HfNi4P2 (P4_2/mnm), (001) surface plane, 3.5 Å film
functional: r²SCAN
surface energy σ: 2.04 J m-2

Sc2Zn2Al (P4/mbm), (100) surface, 10.1 Å film
functional: PBEsol
surface energy σ: 1.58 J m-2

Nb3Ir4Zn (P4/mmm), (110) surface plane, 4.0 Å film
functional: HSE12
remark: doubtful: it includes the strain energy of another functional's geometry
surface energy σ: 2.52 J m-2

Eu2PBr (R-3m), (11-20) surface plane, 4.2 Å film
functional: PBEsol
surface energy σ: 0.78 J m-2

Al5P3As2 (Cm), (010) surface, 5.9 Å film
functional: HSE06
surface energy σ: 0.97 J m-2

PtAuAg2 (R-3m), (11-20) surface plane, 5.6 Å film
functional: EAM (force field)
surface energy σ: 1.44 J m-2

Cs2CaClI3 (Immm), (100) surface plane, 10.7 Å film
functional: r²SCAN
surface energy σ: 0.18 J m-2

Co5Ga4Al (P4/mmm), (110) surface plane, 4.0 Å film
functional: LDA
remark: doubtful: it includes the strain energy of another functional's geometry
surface energy σ: 2.29 J m-2